Ta2NbSb in Ama2 was studied in DFT (r2SCAN), where its average DOS within approximately ±0.2 eV of the Fermi level equals 0.417 states/eV per atom. Within DFT-PBEsol, Ta3Mo in Cmmm is found to have an average DOS within approximately ±0.2 eV of the Fermi level of 1.012 states/eV per atom. Within v2-sregTM, Rh4Co in I4/m is found to have an average DOS within approximately ±0.2 eV of the Fermi level of 1.308 states/eV per atom, a spin polarization near the Fermi level of -1.59 % and a highest spin moment of any atom of 1.841 Bohr magnetons. Within SCAN, Cd2SnPbGe2P2As2 in P1 (+1.6% biaxial strain in the (100) plane) is found to have an average DOS within approximately ±0.2 eV of the Fermi level of 0.096 states/eV per atom. Within DFT-PBEsol, PtLaAsO in P4/nmm is found to have an average DOS within approximately ±0.2 eV of the Fermi level of 0.397 states/eV per atom. CuZnAs in P63mc (+0.8% biaxial strain in the (11-20) plane) was studied in r2SCAN+D4, where its average DOS within approximately ±0.2 eV of the Fermi level equals 0.054 states/eV per atom. GaIr2Zn in Fm-3m (using the ZnCo2Ga cell parameters) was studied in DFT (r2SCAN), where its average DOS within approximately ±0.2 eV of the Fermi level equals 0.174 states/eV per atom and its Fermi-surface average of vF equals 12.50 10⁵ m/s. Within r2SCAN-L, W2Zr3 in I4/mmm is found to have an average DOS within approximately ±0.2 eV of the Fermi level of 1.523 states/eV per atom. LaCuO3 in R-3c was studied in M11-L, where its average DOS within approximately ±0.2 eV of the Fermi level equals 0.262 states/eV per atom. Within DFT (r2SCAN), ZnVHf in P4/nmm is found to have an average DOS within approximately ±0.2 eV of the Fermi level of 0.974 states/eV per atom, a Drude plasma energy ħω_p averaged over directions of 4.099 eV, a free-carrier plasma energy in the ab plane of 4.808 eV, a Drude ħω_p (c-axis component) of 2.043 eV, a bulk resistivity × MFP, directional mean of 10.46 10⁻¹⁶ Ω m² and a basal-plane ρλ of 7.787 10⁻¹⁶ Ω m². Pd2VTa in P4mm was studied in r2SCAN+SOC, where its average DOS within approximately ±0.2 eV of the Fermi level equals 0.814 states/eV per atom and its Fermi-surface average of vF equals 2.958 10⁵ m/s. NiNbSi2 in P4/nmm was studied in LDA (VWN), where its average DOS within approximately ±0.2 eV of the Fermi level equals 0.728 states/eV per atom and its highest spin moment of any atom equals 0.000 Bohr magnetons. Within DFT (LDA), Co3CuAl2 in P4mm is found to have an average DOS within approximately ±0.2 eV of the Fermi level of 0.750 states/eV per atom, a spin polarization near the Fermi level of -34.31 % and a highest spin moment of any atom of 1.243 Bohr magnetons. PtIrScAl in F-43m was studied in DFT (LDA), where its average DOS within approximately ±0.2 eV of the Fermi level equals 0.572 states/eV per atom and its Fermi-surface average of vF equals 5.202 10⁵ m/s. Within hybrid DFT (HSE06), ScBa2O3 in Immm (-0.75% strain applied along the [001] axis) is found to have an average DOS within approximately ±0.2 eV of the Fermi level of 0.106 states/eV per atom, a strain energy per atom of 0.417 meV/atom and a longitudinal stress in uniaxial tension (+) or compression (−) of -0.975 GPa. Mo2LaSi2C in P4/mmm was studied in DFT (r2SCAN), where its average DOS within approximately ±0.2 eV of the Fermi level equals 0.442 states/eV per atom, its G_VRH equals 108.8 GPa, its E_Hill equals 270.0 GPa, its second-order elastic constant C11 equals 388.7 GPa, its second-order elastic constant C12 equals 91.42 GPa and its second-order elastic constant C13 equals 81.53 GPa. Within DFT-PBEsol, VCdAg2Te4 in I-42m is found to have an average DOS within approximately ±0.2 eV of the Fermi level of 0.384 states/eV per atom, a spin polarization near the Fermi level of 98.44 % and a highest spin moment of any atom of 1.204 Bohr magnetons. Within PBEsol+SOC, Co3Si in Fm-3m is found to have an average DOS within approximately ±0.2 eV of the Fermi level of 1.403 states/eV per atom, a highest spin moment of any atom of 1.444 Bohr magnetons and a largest orbital moment magnitude on any atom of 0.124 Bohr magnetons. ZnCaSi in Imma was studied in DFT-PBEsol, where its average DOS within approximately ±0.2 eV of the Fermi level equals 0.334 states/eV per atom, its G_VRH equals 47.38 GPa, its E_Hill equals 115.5 GPa, its Drude plasma energy ħω_p averaged over directions equals 5.219 eV, its bulk resistivity × MFP, directional mean equals 14.64 10⁻¹⁶ Ω m² and its ν (Hill average) equals 0.219. Within BEEF-vdW, SnNi2La2 in Immm (using the La2Pd2Sn cell parameters) is found to have an average DOS within approximately ±0.2 eV of the Fermi level of 0.598 states/eV per atom. CoCuPd8 in Cmmm was studied in HSEsol, where its average DOS within approximately ±0.2 eV of the Fermi level equals 0.514 states/eV per atom, its spin polarization near the Fermi level equals -62.05 % and its highest spin moment of any atom equals 2.519 Bohr magnetons. Within OFR2, Ru4ZrMg in F-43m is found to have an average DOS within approximately ±0.2 eV of the Fermi level of 1.133 states/eV per atom. RuW3CN3 in P-6m2 was studied in BEEF-vdW, where its average DOS within approximately ±0.2 eV of the Fermi level equals 0.577 states/eV per atom. Within WC, Sn4CdTe5 in I4/mmm is found to have an average DOS within approximately ±0.2 eV of the Fermi level of 0.130 states/eV per atom.